[r2SCAN] cubic AlTi₃N₄ in Pm3̄m, #221: unscreened plasma energy of free electrons = 6.71 eV, lowest plasmon = 13.04 eV, plasmonic quality −ε1/ε2 at 633 nm = 2.5, sunlight absorbed by an opaque piece = 32 %, daylight through a 10 nm film = 77 %, mean interband ε2 from 800 to 2500 nm = 6.8
[r2SCAN+U] rhombohedral FrUBr₆ in R3̄m, #166: volume = 43 Å³ per atom
[r2SCAN shifted to the HSE06 gap] RbCm(SO4)2 in P2/c: refractive index at long wavelengths = 1.60, electronic permittivity = 2.56, refractive index at 589 nm = 1.61, birefringence at long wavelengths = 0.035, birefringence at 589 nm = 0.036, Abbe number = 86
[r2SCAN] Pd4Ag3Al in I4/mmm: plasma frequency = 5.40 eV, rms Fermi velocity = 8.29 ×10⁵ m/s, resistivity times mean free path = 15.1 ×10⁻¹⁶ Ω m², lowest plasma frequency = 5.16 eV, highest plasma frequency = 5.85 eV, resistivity times mean free path along best axis = 12.9 ×10⁻¹⁶ Ω m²
[r2SCAN] orthorhombic MgCu₅Ga₇ in Imm2, #44: permittivity at 633 nm (ε1) = -25, permittivity at 633 nm (ε2) = 32
[r2SCAN] Sr2Ca6Ir in Fm-3m: volume = 42 Å³ per atom
[r2SCAN] orthorhombic TaVMo₃ in Cmcm, #63: energy of formation = -0.1 eV per atom
[r2SCAN+rVV10 shifted to the HSE06 gap] monoclinic NaCaBeCl₅ in C2/c, #15: onset of direct absorption at 1 per μm = 7.00 eV, calculated onset above band gap = 0.19 eV, onset of direct absorption at 10 per μm = 7.45 eV, direct absorption at 589 nm = 0.00 per μm, efficiency of an ideal solar cell 0.5 μm thick by direct absorption = 0.0 %